DFT results

Q: What does DFT-HSE06 give for InNbO$_4$ [P2$_1$2$_1$2]?
A: The computed energy band gap is 3.8 eV.